Compound & Symmetry & Case & Method & Remark & Change in total supercell magnetisation on introducing a vacancy [μB] \\
\hline
digallium pentatelluride & I4/m & neutral vacancy on the tellurium sublattice & r2SCAN+rVV10 & - & 0.64 \\
Cu2CdIn2Se5 & Cm & neutral vacancy on the selenium sublattice & r2SCAN+rVV10 & - & 0.00 \\
Cu2InAlSeS3 & P1 & neutral vacancy on the copper sublattice & r²SCAN & - & 0.00 \\
corundum-type Mg4Nb2O9 & - & neutral vacancy on the oxygen sublattice & r²SCAN & - & 0.00 \\
Sr2BiFeSe5 & Pnma & neutral vacancy on the bismuth sublattice & r2SCAN+rVV10 & - & 1 \\
wurtzite-derived Zn3MoN4 & - & neutral vacancy on the zinc sublattice & r²SCAN & unsure & 0.00 \\
NbMo2O6 & P42nm & neutral Mo vacancy & r2SCAN+U & - & 2 \\
HfMoC2 & R3m & neutral C vacancy & r²SCAN & - & 1.91 \\